r2SCAN+rVV10+SOC run on orthorhombic Pb3ZnSTe3 (space group Amm2, #38) finished: enthalpy of formation = -0.41 eV atom⁻¹
r²SCAN run on orthorhombic Pt2PdAl (space group Fmmm, #69) finished: enthalpy of formation = -0.71 eV atom⁻¹
RPA@r2SCAN run on orthorhombic H5NBr2 (space group Imm2, #44) finished: enthalpy of formation = -0.47 eV atom⁻¹
r²SCAN run on BaSr3Ca4Sb4 (space group Amm2) finished: enthalpy of formation = -1.12 eV atom⁻¹